Simulation summary

crystal & symmetry & system & functional & remark & result \\
\hline
diamond cubic Si & Fd-3m & As on Si's site next to interstitial Ni, net spin 0 μB at charge +1 and 1 μB at charge 0 & HISS & the pair isn't bound at some charges; depends on the cell's size; such values missed their lab check & luminescence band width at 0 K for capture of a hole by the defect with charge 0 0.04 eV \\
alpha-quartz SiO2 & P3221 & P on Si's site next to interstitial O, net spin 1 μB at charge 0 and 0 μB at charge -1, in a metastable form at charge -1 & HSE06 hybrid DFT & such values missed their lab check & spectral width of the emission at T = 0 K (e⁻ capture, initial q = 0) 0.69 eV; luminescence band width at 0 K for capture of a hole by the defect with charge -1 0.66 eV \\
hexagonal lanthanum oxide & P$\bar{3}$m1, No. 164 & Ti atom occupying a La lattice site (Ti$_\text{La}$), net spin 1 μB at charge 0 and 0 μB at charge -1, in a metastable form at charge 0 & DD-r2SCAN & the spin is unsure; a lower electronic state was found; one vibration describes it poorly; the host also self-traps holes; such values missed their lab check & luminescence band width at 0 K for capture of a hole by the defect with charge -1 0.38 eV \\
aluminum nitride & - & vacancy–Sc defect pair (V$_\text{Al}$–Sc$_\text{Al}$), net spin 3 μB at charge 0 and 2 μB at charge -1 & DD-r2SCAN & the spin is unsure; such values missed their lab check & spectral width of the emission at T = 0 K (e⁻ capture, initial q = 0) 0.50 eV; luminescence band width at 0 K for capture of a hole by the defect with charge -1 0.40 eV \\
monoclinic zirconia & - & Tc atom occupying a Zr lattice site (Tc$_\text{Zr}$), net spin 2 μB at charge -3 and 1 μB at charge -4, in a metastable form at charge -4 & DD-r2SCAN & one charge is never the lowest (negative U); the spin is unsure; the host also self-traps holes; such values missed their lab check & luminescence band width at 0 K for capture of a hole by the defect with charge -4 0.50 eV \\
rutile germanium dioxide & - & Rh atom occupying a Ge lattice site (Rh$_\text{Ge}$), net spin 2 μB at charge +1 and 1 μB at charge 0 & DD-r2SCAN & such values missed their lab check & spectral width of the emission at T = 0 K (e⁻ capture, initial q = +1) 0.56 eV \\
4H-silicon carbide & P6$_3$mc, No. 186 & C–Sc defect pair (C$_\text{i}$–Sc$_\text{Si}$), on the quasi-cubic site of Si, net spin 0 μB at charge +1 and 1 μB at charge 0 & DD-r2SCAN & such values missed their lab check & spectral width of the emission at T = 0 K (e⁻ capture, initial q = +1) 0.40 eV; luminescence band width at 0 K for capture of a hole by the defect with charge 0 0.45 eV \\
zinc oxide & - & H–N defect pair (H$_\text{i}$–N$_\text{O}$), net spin 1 μB at charge +3 and 0 μB at charge +2 & HISS & one charge is never the lowest (negative U); the pair isn't bound at some charges; such values missed their lab check & spectral width of the emission at T = 0 K (e⁻ capture, initial q = +3) 0.56 eV \\
gallium nitride & - & H–Sn defect pair (H$_\text{i}$–Sn$_\text{Ga}$), net spin 1 μB at charge +1 and 0 μB at charge 0, in a metastable form at charge +1 & r2SCAN meta-GGA & one charge is never the lowest (negative U); such values missed their lab check & spectral width of the emission at T = 0 K (e⁻ capture, initial q = +1) 0.53 eV \\
monoclinic hafnium oxide & P2$_1$/c, No. 14 & H–vacancy defect pair (H$_\text{i}$–V$_\text{O}$), on the O site with 4 Hf neighbours at a mean 2.20 Å, net spin 1 μB at charge 0 and 0 μB at charge -1, in a metastable form at charge 0 & r2SCAN meta-GGA & one charge is never the lowest (negative U); one vibration describes it poorly; the host also self-traps holes; such values missed their lab check & luminescence band width at 0 K for capture of a hole by the defect with charge -1 0.47 eV \\
beta-silicon nitride & P6$_3$/m, No. 176 & P–P defect pair (P$_\text{Si}$–P$_\text{Si}$), net spin 1 μB at charge +1 and 0 μB at charge 0, in a metastable form at charge +1 & HISS & it has rearranged away from the named sites; one charge is never the lowest (negative U); such values missed their lab check & spectral width of the emission at T = 0 K (e⁻ capture, initial q = +1) 0.74 eV; luminescence band width at 0 K for capture of a hole by the defect with charge 0 0.64 eV \\
rutile titanium dioxide & P4$_2$/mnm, No. 136 & Os atom occupying a Ti lattice site (Os$_\text{Ti}$), net spin 0 μB at charge +4 and 1 μB at charge +3 & DD-r2SCAN & an unsure charge correction; depends on the cell's size; such values missed their lab check & spectral width of the emission at T = 0 K (e⁻ capture, initial q = +4) 0.52 eV \\
bixbyite indium oxide & Ia$\bar{3}$, No. 206 & Re atom occupying an In lattice site (Re$_\text{In}$), on the In site with 6 O neighbours at a mean 2.19 Å, net spin 0 μB at charge +4 and 1 μB at charge +3 & DD-r2SCAN & such values missed their lab check & spectral width of the emission at T = 0 K (e⁻ capture, initial q = +4) 0.48 eV \\
zinc-blende GaAs & F-43m & Rh on Ga's site, net spin 1 μB at charge +1 and 2 μB at charge 0 & HSE06 hybrid DFT & the spin is unsure; such values missed their lab check & spectral width of the emission at T = 0 K (e⁻ capture, initial q = +1) 0.11 eV; luminescence band width at 0 K for capture of a hole by the defect with charge 0 0.11 eV \\
CuAu-I ordered In$_{0.5}$Ga$_{0.5}$As & P$\bar{4}$m2, No. 115 & As-on-Ga antisite defect (As$_\text{Ga}$), net spin 0 μB at charge +2 and 1 μB at charge +1 & DD-r2SCAN & such values missed their lab check & spectral width of the emission at T = 0 K (e⁻ capture, initial q = +2) 0.13 eV \\
monoclinic gallium oxide & - & Se atom occupying an O lattice site (Se$_\text{O}$), on the O site with 4 Ga neighbours at a mean 2.01 Å, net spin 1 μB at charge +5 and 0 μB at charge +4 & HISS & it has rearranged away from the named sites; one charge is never the lowest (negative U); an unsure charge correction; such values missed their lab check & spectral width of the emission at T = 0 K (e⁻ capture, initial q = +5) 0.62 eV \\
ordered Hf$_{0.5}$Zr$_{0.5}$O$_2$ & Pc, No. 7 & Rh atom occupying a Hf lattice site (Rh$_\text{Hf}$), net spin 1 μB at charge -2 and 0 μB at charge -3, in a metastable form at charge -3 & HISS & a lower electronic state was found; one vibration describes it poorly; the host also self-traps holes; such values missed their lab check & luminescence band width at 0 K for capture of a hole by the defect with charge -3 0.50 eV \\
hexagonal boron nitride & - & N vacancy (V$_\text{N}$), net spin 1 μB at charge 0 and 0 μB at charge -1 & HISS & such values missed their lab check & spectral width of the emission at T = 0 K (e⁻ capture, initial q = 0) 0.46 eV; luminescence band width at 0 K for capture of a hole by the defect with charge -1 0.56 eV \\
HfSiO4 & I41/amd & Si on Hf's site, net spin 0 μB at charge 0 and 1 μB at charge -1 & HISS & such values missed their lab check & luminescence band width at 0 K for capture of a hole by the defect with charge -1 0.51 eV \\
cubic diamond (carbon) & - & H–vacancy defect pair (H$_\text{i}$–V$_\text{C}$), net spin 0 μB at charge +1 and 1 μB at charge 0 & DD-r2SCAN & may be a broken-symmetry spin state; such values missed their lab check & spectral width of the emission at T = 0 K (e⁻ capture, initial q = +1) 0.30 eV; luminescence band width at 0 K for capture of a hole by the defect with charge 0 0.24 eV \\
gallium phosphide & - & Ga vacancy (V$_\text{Ga}$), net spin 2 μB at charge -1 and 1 μB at charge -2 & HISS & such values missed their lab check & spectral width of the emission at T = 0 K (e⁻ capture, initial q = -1) 0.20 eV \\
Si2N2O & Cmc21 & Ti on Si's site, net spin 1 μB at charge -1 and 2 μB at charge -2 & DD-r2SCAN & one charge is never the lowest (negative U); such values missed their lab check & luminescence band width at 0 K for capture of a hole by the defect with charge -2 0.61 eV \\
magnesium oxide & - & Co atom occupying a Mg lattice site (Co$_\text{Mg}$), net spin 3 μB at charge 0 and 2 μB at charge -1 & HSE06 hybrid DFT & such values missed their lab check & luminescence band width at 0 K for capture of a hole by the defect with charge -1 0.72 eV \\
sapphire (alumina) & - & interstitial N atom (N$_\text{i}$), net spin 1 μB at charge 0 and 0 μB at charge -1, in a metastable form at charge -1 & HSE06 hybrid DFT & such values missed their lab check & spectral width of the emission at T = 0 K (e⁻ capture, initial q = 0) 0.80 eV; luminescence band width at 0 K for capture of a hole by the defect with charge -1 0.79 eV \\